DFT results

YNiRuP2 (I-4m2) by r2SCAN => net magnetization 0.00 Bohr magnetons per atom
LaMnAlGe2 (I-4m2) by r2SCAN => net magnetization 0.00 Bohr magnetons per atom
cesium protactinium uranium sulfide (Cs2PaUS6) (#225) by r2SCAN+rVV10 => net magnetization 0.00 Bohr magnetons per atom
MnCu4Zn intermetallic (#12) by r2SCAN => net magnetization 0.00 Bohr magnetons per atom